First-principles data

CrFO (space group Cmcm) by r2SCAN+U+rVV10 shifted to the HSE06 gap => refractive index in the long-wavelength limit 1.82, electronic contribution to the dielectric constant 3.29, refractive index at 589 nm 1.86, Δn(λ → ∞) 0.205, Δn at 589 nm 0.242, Abbe no. 28